{"compound": "TiCuSi", "space_group": "Pnma", "method": "r2SCAN meta-GGA", "electron-phonon resistivity at 300 K [μΩ·cm]": 43}
{"compound": "Sc₂AsS", "space_group": "R-3m", "method": "r2SCAN meta-GGA", "electron-phonon resistivity at 300 K [μΩ·cm]": 19}
{"compound": "ZnSc₃O", "space_group": "Pm-3m", "method": "r2SCAN meta-GGA", "electron-phonon resistivity at 300 K [μΩ·cm]": 24}
{"compound": "ordered Sn₀.₇₅Ge₀.₂₅", "space_group": "P-4m2", "method": "PBEsol+SOC", "electron-phonon resistivity at 300 K [μΩ·cm]": 23}
{"compound": "InSb₂Te₄", "space_group": "R-3m", "method": "PBEsol+SOC", "electron-phonon resistivity at 300 K [μΩ·cm]": 72}
{"compound": "tricopper silicide", "space_group": "Imm2", "method": "r2SCAN meta-GGA", "electron-phonon resistivity at 300 K [μΩ·cm]": 6, "expt.": "Cu3Si (phase not stated): resistivity 53 μΩ cm (film, 293 K)"}
{"compound": "NbZr₃C₂N₂", "space_group": "R-3m", "method": "r2SCAN meta-GGA", "electron-phonon resistivity at 300 K [μΩ·cm]": 23}
{"compound": "InAu₃Pd₄", "space_group": "I4/mmm", "method": "PBEsol+SOC", "electron-phonon resistivity at 300 K [μΩ·cm]": 6}
{"compound": "ZnAl3", "space_group": "R-3m", "method": "r2SCAN meta-GGA", "electron-phonon resistivity at 300 K [μΩ·cm]": 4}
{"compound": "AuRh₂La₂", "space_group": "Cmmm", "method": "PBEsol+SOC", "electron-phonon resistivity at 300 K [μΩ·cm]": 63}
{"compound": "W₃Ta", "space_group": "P2/m", "method": "r2SCAN meta-GGA", "electron-phonon resistivity at 300 K [μΩ·cm]": 4}
{"compound": "RuNb₄Ta₄", "space_group": "I4/mmm", "method": "r2SCAN meta-GGA", "electron-phonon resistivity at 300 K [μΩ·cm]": 25}
{"compound": "NiYC₂", "space_group": "Amm2", "method": "r2SCAN meta-GGA", "electron-phonon resistivity at 300 K [μΩ·cm]": 63}
{"compound": "Pd₂Co", "space_group": "I4/mmm", "method": "DFT (PBEsol)", "electron-phonon resistivity at 300 K [μΩ·cm]": 3}
{"compound": "Bi₂Ni", "space_group": "C2/m", "method": "r2SCAN meta-GGA", "electron-phonon resistivity at 300 K [μΩ·cm]": 35}
{"compound": "RhRuTaMg", "space_group": "F-43m", "method": "r2SCAN meta-GGA", "electron-phonon resistivity at 300 K [μΩ·cm]": 15}